Computed values

[r²SCAN] oxygen-vacancy–fluorine complex near the interface of an amorphous Hf0.5Zr0.5O2 film on amorphous SiO2, 0.3 Å deep in a-Hf0.5Zr0.5O2, measured from interface 1 (remark: one site in one model; a lower structure may be missing; not checked against measurements): F binding energy relative to interstitial F 4.8 Å into a-SiO2, positive if bound, EF at the VBM of a-Hf0.5Zr0.5O2 = 3.48 eV, Eb(F) referenced to F interstitial 4.8 Å inside a-SiO2, bound > 0, EF = midgap of a-Hf0.5Zr0.5O2 = 3.48 eV
[r2SCAN+rVV10] GaF3(01-12) + 1 GaF3 unit, reaction Ga* + 3 F* + HBr(g) → GaF2Br(g) + HF(g) at the added Ga atom (originally bonded to 6 F), surface area of 2.01 nm² per cell (remark: this method missed its lab check on which materials etch): ΔE_rxn per atom removed (overall reaction) = 2.43 eV
[RPBE on r2SCAN+rVV10 geometries] a shorted capacitor of wurtzite Al0.67Sc0.33N (0001) between Pt(111) electrodes, 8 cation planes thick, ordered alloy with zigzag chains of the rarer cation, fcc Pt strained to fit the film, abrupt single-domain model, with Mo in place of the metal of the electrode's first plane at its top interface, at the bottom electrode (remark: the same calculation in r2SCAN+rVV10 missed its lab check; an electrode reconstructed; includes any change in the interface's bonding): Φn(P away from electrode) − Φn(P toward electrode) = -0.45 eV
[r2SCAN+rVV10] bare (0001) surface of α-Al2O3, band of the symmetric Si-C stretch of CH3 bonded to Si (mixed with the Al-O stretch of O bonded to three Al and Si; one mode per cell) at the reacting site after the step SiMe3Cl → SiMe3* + Cl*, in-plane cell area of 1.4 nm² (remark: other bonds also changed, which the equation doesn't show; the product may have lower forms): mean internuclear distance r of the bonds taking part in the stretch = 1.884 Å, longitudinal interatomic force constant (Cartesian IFC) of the bond = 13.7 eV/Å²
[HSE06 on r2SCAN+rVV10 geometries] (Mg, Si)-codoped w-AlN with Mg on 8.33% and Si on 8.33% of cation sites, (0001) film, -1% biaxial strain, Al40Mg4Si4N48 SQS cell, homogeneous polarization switching via the h-BN-like structure: calculated electronic band gap (at the transition state) = 4.62 eV
[r²SCAN] cubic BAs (F-43m), C on As's site next to interstitial H, charge -1, C3v symmetry, local vibrational mode: the 3rd highest of 7 found about its light atoms, 2-fold degenerate (remark: further local modes may be missing): fractional contribution of the defect's carbon atom to the kinetic energy of the mode = 0.61, mode KE fraction on one B at 1.64 Å from defect C (max. of 3 values) = 0.13, fraction of the mode's kinetic energy on a B atom 1.64 Å from the defect's C atom (2nd largest fraction among 3 such atoms) = 0.13, mode KE fraction on one B at 1.64 Å from defect C (3rd highest of 3 values) = 0.13
[harmonic transition-state theory on optB88-vdW//rev-vdW-DF2] HI* dissociation into H* and I* on CH2CHCH2-covered Mo(110) (CH2CHCH2 coverage 2.7 nm⁻²), in-plane cell area 1.12 nm² (remark: the same calculation in rev-vdW-DF2 missed its lab check on clean surfaces' barriers): log10 of the forward rate coefficient in s⁻¹ at 200 °C = 10.0, log10 of the forward rate coefficient in s⁻¹ at 300 °C = 10.6, log10 of the forward rate coefficient in s⁻¹ at 400 °C = 10.9, log10 of the backward rate constant in site⁻¹ s⁻¹ at 300 °C and unit coverages = -10.4
[RPBE on rescaled rev-vdW-DF2 geometries] Ni(100) (FM state) with F on one Ni site 1.7 Å deep (remark: the same calculation in rev-vdW-DF2 missed its lab check on pure metals; metastable, as the impurity lies over 1 eV lower away from the site): ΔE_sub for μ(F) = E(HF gas) − ½ E(H2 gas) and μ(Ni) = E(FM solid Ni) = 3.28 eV, ΔE_seg (this site minus the equivalent site at 5.2 Å depth) = 0.06 eV
[HSE06 ΔSCF] all-amorphous SiO2-on-InGaZnO4 stack, O atom (bonded to 1 H at 0.99 Å and 2 In at 2.08 to 2.14 Å; bonded to the added H; 1.0 Å into the amorphous InGaZnO4 from the interface) at a Ga vacancy with added 2 H (charge -1; 2.4 Å into the amorphous InGaZnO4 from the interface) in a stack (remark: atoms' shifts narrowly missed their lab check; one small model of the interface; includes a wider rearrangement of the stack; atoms move off their sites): ΔEB(O 1s) referenced to the average line position inside the a-InGaZnO4 layer without the defect = 0.67 eV
[r2SCAN + harmonic transition-state theory] cubic WN (Pm-3m), interstitial S (S_i) diffusion, ground state S on a N site with the N atom pushed out, 1 bar each of H2S and H2, dilute limit, no compound formation (remark: not checked against measurements; the lowest interstitial has a host atom off its site, which may take a high barrier to reach; in the undisturbed crystal it would dissolve less, bind to vacancies more strongly and perhaps move faster; one saddle of the network is mostly a move of host atoms, with an assumed prefactor; a lower path may have been missed): log₁₀[Φ/(atoms m⁻¹ s⁻¹)] at 100 °C = -86.0, log₁₀[Φ/(atoms m⁻¹ s⁻¹)] at 400 °C = -38.9, log₁₀[Φ/(atoms m⁻¹ s⁻¹)] at 800 °C = -17.0
[harmonic transition-state theory on optB88-vdW//rev-vdW-DF2] reaction SiHCl3* → SiHCl2* + Cl* on Si-terminated tetragonal MoSi2(112) precovered with 1.8 C6H6 per nm², in-plane cell area 1.65 nm² (remark: the same calculation in rev-vdW-DF2 missed its lab check on clean surfaces' barriers; a lower path may have been missed; the saddle is mainly another motion than the bond's breaking): log10 of the forward rate coefficient in s⁻¹ at 200 °C = 7.1, log10 of the forward rate coefficient in s⁻¹ at 300 °C = 8.0, log10 of the forward rate coefficient in s⁻¹ at 400 °C = 8.6, base-10 logarithm of the reaction probability per incident gas molecule at 300 °C, if not blocked by the layer = -1.6
[r2SCAN+rVV10] Si4O5N2 glass, reaction Si-N + HBr → Si-Br + H-N of one molecule with one Si-N bond, in the product structure for one 1.62 Å bond of the attacked SiN4 unit, selected for low transition-state energy, the leaving N bridging 2 Si at an angle of 142° (remark: a learned potential made the glass; the attacked bond doesn't fully break): Si···N separation of the attacked centre and the leaving atom = 1.81 Å, Si(attacked)–Br(molecule) distance = 2.28 Å, distance between the Br of the molecule and the transferred H = 3.91 Å, N(leaving)–H(transferred) distance = 1.02 Å